At the PBE0-D3(BJ)//ωB97X-D3(BJ) level, the gas-phase dissociative electron attachment e⁻ + Ir(Me-amd)(C2H4)2 → Ir(C2H4)2⁻ + Me-amd (Me-amd: N,N'-dimethylacetamidinato) (remark: not checked against measurements) shows a minimum energy thermochemically required for the reaction at 0 K of 2.64 eV.

At the r2SCAN-D4//ωB97X-D3(BJ) level, the gas-phase EI fragmentation OsO3F + e⁻ → [OsO3]⁺ + F + 2e⁻ (remark: not checked against measurements) shows a minimum energy thermochemically required for the reaction at 0 K of 13.99 eV.

At the r2SCAN-D4//ωB97X-D3(BJ) level, dissociative electron ionisation of isolated RhH(CO) (products: RhH, CO⁺, 2 e⁻) (remark: not checked against measurements) shows a minimum energy thermochemically required for the reaction at 0 K of 16.22 eV.

According to CCSD(T)//ωB97X-D3(BJ), the gas-phase ion-pair process e⁻ + HfCl2(OH) → HfCl2⁺ + OH⁻ + e⁻ (remark: not checked against measurements) has a minimum energy thermochemically required for the reaction at 0 K of 11.49 eV.

At the r2SCAN-D4//ωB97X-D3(BJ) level, the gas-phase dissociative electron attachment e⁻ + AuF2 → AuF + F⁻ (remark: not checked against measurements; includes a large, rough spin-orbit shift) shows a minimum energy thermochemically required for the reaction at 0 K of 0.32 eV.

At the PBE0-D3(BJ)//ωB97X-D3(BJ) level, the gas-phase dissociative electron attachment e⁻ + SnCl(NMe2)2 → Sn(NMe2)2⁻ + Cl (remark: not checked against measurements) shows a minimum energy thermochemically required for the reaction at 0 K of 1.90 eV.

According to B2GP-PLYP-D3(BJ)//ωB97X-D3(BJ), the gas-phase dissociative ionization e⁻ + SnMe3(CH2tBu) → SnMe3⁺ + CH2tBu + 2 e⁻ (remark: not checked against measurements) has a minimum energy thermochemically required for the reaction at 0 K of 9.17 eV.

At the PBE0-D3(BJ)//ωB97X-D3(BJ) level, the gas-phase dissociative ionization e⁻ + ZnMe(NC4H8) → ZnMe⁺ + NC4H8 + 2 e⁻ (ligand: pyrrolidino) (remark: not checked against measurements) shows a minimum energy thermochemically required for the reaction at 0 K of 10.06 eV.

According to PBE0-D3(BJ)//ωB97X-D3(BJ), the gas-phase dissociative ionization e⁻ + GeBrI → GeBr⁺ + I + 2 e⁻ (remark: not checked against measurements) has a minimum energy thermochemically required for the reaction at 0 K of 10.14 eV.

According to r2SCAN-D4//ωB97X-D3(BJ), O atom elimination from RhOF2 upon gas-phase electron capture to leave the RhF2⁻ anion (remark: not checked against measurements) has a minimum energy thermochemically required for the reaction at 0 K of 1.24 eV.

According to B2GP-PLYP-D3(BJ)//ωB97X-D3(BJ), the ionizing collision of an electron with a free SiHCl2Br molecule producing SiCl2Br + H⁺ + 2e (remark: not checked against measurements) has a minimum energy thermochemically required for the reaction at 0 K of 17.32 eV.

At the r2SCAN-D4//ωB97X-D3(BJ) level, the gas-phase DEA reaction RuHCl3 + e⁻ → RuHCl2 + Cl⁻ (remark: not checked against measurements; a ground state's spin is unsure) shows a minimum energy thermochemically required for the reaction at 0 K of -0.92 eV.

According to B2GP-PLYP-D3(BJ)//ωB97X-D3(BJ), the gas-phase dissociative electron attachment e⁻ + MoCl(NCMe)2 → Mo(NCMe)2⁻ + Cl (NCMe: acetonitrile) (remark: not checked against measurements) has a minimum energy thermochemically required for the reaction at 0 K of 4.01 eV.

According to CCSD(T)//ωB97X-D3(BJ), the gas-phase dissociative electron attachment e⁻ + SnMeCl → SnCl⁻ + CH3 (remark: not checked against measurements) has a minimum energy thermochemically required for the reaction at 0 K of 1.01 eV.

According to ωB97M-V//ωB97X-D3(BJ), the gas-phase DI process e⁻ + Te(CF3)Cl → 2e⁻ + TeCl⁺ + CF3 (remark: not checked against measurements) has a minimum energy thermochemically required for the reaction at 0 K of 10.98 eV.

At the r2SCAN-D4//ωB97X-D3(BJ) level, O atom elimination from TiOI2 upon gas-phase electron capture to leave the TiI2⁻ anion (remark: not checked against measurements; a ground state's spin is unsure) shows a minimum energy thermochemically required for the reaction at 0 K of 5.02 eV.

At the ωB97M-V//ωB97X-D3(BJ) level, the gas-phase ion-pair formation e⁻ + ZrH2Cl → ZrHCl⁺ + H⁻ + e⁻ (remark: not checked against measurements; a structure keeps a stray imaginary mode) shows a minimum energy thermochemically required for the reaction at 0 K of 9.39 eV.

According to ωB97M-V//ωB97X-D3(BJ), the gas-phase ion-pair dissociation e⁻ + WFCl4 → WFCl3⁺ + Cl⁻ + e⁻ (remark: not checked against measurements) has a minimum energy thermochemically required for the reaction at 0 K of 7.69 eV.

At the CCSD(T)//ωB97X-D3(BJ) level, the gas-phase reaction of Te(SiH3) with a free electron to produce Te and the SiH3⁻ anion (remark: not checked against measurements) shows a minimum energy thermochemically required for the reaction at 0 K of 1.19 eV.

According to PBE0-D3(BJ)//ωB97X-D3(BJ), gas-phase dissociative attachment (e + YCl3(NH3) → NH3 + YCl3⁻) (remark: not checked against measurements) has a minimum energy thermochemically required for the reaction at 0 K of -0.08 eV.

At the B2GP-PLYP-D3(BJ)//ωB97X-D3(BJ) level, the gas-phase dissociative electron attachment e⁻ + TeCl(NEtMe) → TeCl + NEtMe⁻ (remark: not checked against measurements) shows a minimum energy thermochemically required for the reaction at 0 K of 1.43 eV.

At the PBE0-D3(BJ)//ωB97X-D3(BJ) level, the gas-phase dissociative electron attachment e⁻ + WO(OH) → WO⁻ + OH (remark: not checked against measurements) shows a minimum energy thermochemically required for the reaction at 0 K of 3.94 eV.

At the ωB97M-V//ωB97X-D3(BJ) level, the ionizing collision of an electron with a free InOI molecule producing InO + I⁺ + 2e (remark: not checked against measurements) shows a minimum energy thermochemically required for the reaction at 0 K of 12.31 eV.

At the PBE0-D3(BJ)//ωB97X-D3(BJ) level, the gas-phase EI fragmentation SnH(SiH3) + e⁻ → [Sn(SiH3)]⁺ + H + 2e⁻ (remark: not checked against measurements) shows a minimum energy thermochemically required for the reaction at 0 K of 9.63 eV.

At the B2GP-PLYP-D3(BJ)//ωB97X-D3(BJ) level, the gas-phase EI fragmentation SiFClBr2 + e⁻ → [SiFBr2]⁺ + Cl + 2e⁻ (remark: not checked against measurements) shows a minimum energy thermochemically required for the reaction at 0 K of 12.49 eV.

According to PBE0-D3(BJ)//ωB97X-D3(BJ), the gas-phase dissociative electron attachment e⁻ + Hf(tBu)(OMe)3 → Hf(tBu)(OMe)2 + OCH3⁻ (remark: not checked against measurements) has a minimum energy thermochemically required for the reaction at 0 K of 3.76 eV.

At the PBE0-D3(BJ)//ωB97X-D3(BJ) level, the electron-induced ion-pair dissociation of gaseous HfCl4(C2H4) into C2H4⁺ and HfCl4⁻ (remark: not checked against measurements) shows a minimum energy thermochemically required for the reaction at 0 K of 9.29 eV.

At the ωB97M-V//ωB97X-D3(BJ) level, the gas-phase reaction of Mo(O2CH) with a free electron to produce Mo and the O2CH⁻ anion (remark: not checked against measurements) shows a minimum energy thermochemically required for the reaction at 0 K of 0.30 eV.

According to PBE0-D3(BJ)//ωB97X-D3(BJ), the gas-phase dissociative electron attachment e⁻ + GeCl2(OMe2) → GeCl(OMe2) + Cl⁻ (remark: not checked against measurements) has a minimum energy thermochemically required for the reaction at 0 K of 0.59 eV.

According to CCSD(T)//ωB97X-D3(BJ), the gas-phase ion-pair formation e⁻ + SbMe → Sb⁺ + CH3⁻ + e⁻ (remark: not checked against measurements; an atom's spin-orbit lowering may be too small) has a minimum energy thermochemically required for the reaction at 0 K of 10.63 eV.

According to ωB97M-V//ωB97X-D3(BJ), the gas-phase dissociative ionization e⁻ + GeCl3(NEtMe) → GeCl2(NEtMe) + Cl⁺ + 2 e⁻ (remark: not checked against measurements) has a minimum energy thermochemically required for the reaction at 0 K of 16.78 eV.

According to PBE0-D3(BJ)//ωB97X-D3(BJ), the gas-phase dissociative ionization e⁻ + ICl2 → ICl + Cl⁺ + 2 e⁻ (remark: not checked against measurements) has a minimum energy thermochemically required for the reaction at 0 K of 14.07 eV.